DFT results

| Crystal | Space group | System | Theory | Result |
|---|---|---|---|---|
| GaAlPSb | P2/m | neutral Ga-site vacancy, calculated in a cell of 32 atoms | r2SCAN | mean outward shift of the defect site's first shell of neighbours -0.517 Å; largest shift of a host atom 2.366 Å |
| Ti2O3 | - | (11-20) film, about 8 Å thick | v2-sregTM | density of states within about 0.2 eV of the Fermi level 0.379 states/eV per atom |